Computed values

| Compound | Case | Method | Remark | Lower limit of lg(r_TiN(100)/r_SiO2) at 250 °C | Lower limit of lg(r_TiN(100)/r_SiO2) at 350 °C | log10(r_TiN(100)/r_SiO2) upper bound (250 °C) | log10(r_TiN(100)/r_SiO2) upper bound (350 °C) |
|---|---|---|---|---|---|---|---|
| bare TiN(100) versus amorphous SiO2 with 4.1 OH per nm² | initial uptake of tricarbonyl(cycloheptatriene)molybdenum after the inhibitor butanal (100 Pa; a full layer wherever it stays), precursor at 10 Pa | transition-state theory on r2SCAN+rVV10 (no better than guessing on published processes) | this method missed its lab check on sticking probabilities; first steps on ideal surfaces, not a film's selectivity; one patch of a glass that a learned potential made; the limits are for a further step that takes 1 s or no time; the slab has a lower form; this approach missed its lab check on selectivity; uptake on SiO2 may be too low; uptake on TiN(100) may be too low | -24.6 | -20.9 | -21.9 | -16.6 |